{"formula": "Ca2CuZn4Ge3", "sg": "C222", "case": "Si substituting for Ge (4-fold site), 1 in 9", "xc": "HSE06 hybrid DFT", "density of states within about 0.4 eV of the Fermi energy [states/eV per atom]": 0.216}
{"formula": "InO4W", "sg": "P21/c, no. 14", "case": "F substitutional on O (F_O) (2-fold site), substitution level 1/16", "xc": "GGA-PBEsol", "density of states within about 0.4 eV of the Fermi energy [states/eV per atom]": 0.414}
{"formula": "BaHfO8V2", "sg": "P-3m1, no. 164", "case": "N substitutional on O (N_O) (3-fold site), 12.5% N doping", "xc": "HSE06 hybrid DFT", "computed largest spacing between adjacent energy levels near the Fermi level [eV]": 1.769, "computed E_gap (HOMO-LUMO) [eV]": 1.241, "net spin magnetization integrated over the cell [Bohr magnetons]": 1, "largest on-site spin moment [Bohr magnetons]": 0.561}
{"formula": "C14 Laves phase BaMg2", "xc": "mBEEF", "density of states within about 0.4 eV of the Fermi energy [states/eV per atom]": 0.758}
{"formula": "AlCo2GaNi2Ti2", "sg": "P-4m2, no. 115", "case": "neutral Co-on-Ga antisite defect (Co_Ga), 32-site supercell", "xc": "BEEF-vdW", "density of states within about 0.4 eV of the Fermi energy [states/eV per atom]": 0.892, "spin polarization P close to the Fermi level [%]": -13.32, "net spin magnetization integrated over the cell [Bohr magnetons]": 7.762, "largest on-site spin moment [Bohr magnetons]": 1.486}
{"formula": "IrMgSc2(110) surface", "sg": "P4/mmm, no. 123", "case": "17.6 Å thick film", "xc": "rev-vdW-DF2", "remark": "doubtful: it includes the strain energy of another functional's geometry", "surface energy γ [J m-2]": 1.24}
{"formula": "Ba4CuIrZn2", "sg": "P-6m2, no. 187", "case": "neutral Ba vacancy defect (Vac_Ba) (next to 3 Ir and 3 Zn), 32-site supercell", "xc": "r2SCAN meta-GGA", "average outward displacement of the defect's nearest neighbors [Å]": -0.034, "maximum host-atom displacement [Å]": 0.164}
{"formula": "β-tungsten diphosphide", "case": "Cd substitutional on W (Cd_W), substitution level 1/12", "xc": "GGA-PBEsol", "lattice constant a [Å]": 3.174, "lattice constant b [Å]": 11.21, "c lattice constant [Å]": 4.980, "average distance from the dopant site to its 7 nearest neighbors [Å]": 2.637, "change in cell volume per atom [%]": 1.964}
{"formula": "Ge4SeSn2Te5", "sg": "P1, no. 1", "case": "neutral Sn vacancy defect (Vac_Sn) (next to 1 Se and 5 Te), 24 atoms per supercell, pure elements as reference", "xc": "DFT-LDA", "defect formation enthalpy ΔH_f [eV]": 0.66}
{"formula": "ordered BeSe0.5Te0.5(110) surface", "sg": "I-42d, no. 122", "case": "7.6 Å thick film", "xc": "HSE06 hybrid DFT", "IP [eV]": 6.17}
{"formula": "IrMoO5", "sg": "Amm2, no. 38", "case": "Ta substitutional on Mo (Ta_Mo), substitution level 1/4", "xc": "mBEEF", "remark": "doubtful: the average over energy may be far from the value at the Fermi level itself, and can even change the other way", "density of states within about 0.4 eV of the Fermi energy [states/eV per atom]": 0.262}
{"formula": "Al3Ni2SiTaTi", "sg": "Pmm2, no. 25", "xc": "r2SCAN meta-GGA", "remark": "doubtful: the cell and its end members may not have kept one structure", "mixing enthalpy with respect to Pmm2 TiTaNi2Al4 and Pmm2 TiTaNi2Si4 [meV/atom]": -10.07}
{"formula": "α-gallium mononitride", "xc": "GGA-PBEsol", "lowest photon energy hν with α ≥ 10 μm⁻¹ [eV]": 3.481, "reflectivity R(λ = 589 nm) [%]": 21.18, "589 nm refractive index": 2.703, "imaginary refractive index (589 nm)": 0.074, "193 nm refractive index": 2.907, "experiment": "refractive index = 2.33 (wurtzite, visible range)"}
{"formula": "CsBeBr3", "sg": "R3m", "case": "Cl substituting for Br, 1 in 27", "xc": "r2SCAN meta-GGA", "substitution energy E_sub [eV]": -0.47}
{"formula": "cadmium indium oxide", "sg": "I41/amd, no. 141", "case": "Sn substitutional on Cd (Sn_Cd), substitution level 1/4", "xc": "r2SCAN meta-GGA", "substitution energy E_sub [eV]": 0.77}
{"formula": "Fe6GaN2Ni", "sg": "Fm-3m, no. 225", "case": "neutral Ni-on-Ga antisite defect (Ni_Ga), 40 atoms per supercell, pure elements as reference", "xc": "SOGGA", "remark": "doubtful: it includes the strain energy of another functional's geometry", "defect formation enthalpy ΔH_f [eV]": 0.98}